Calculated properties

When Ni migration along the Σ9 (221)[1-10] symmetrical tilt grain boundary in fcc Cu is calculated with r2SCAN meta-GGA (remark: this method missed its lab check), the ΔE_seg (reference: most stable solute site in bulk Cu, negative = segregation favored) is 0.00 eV.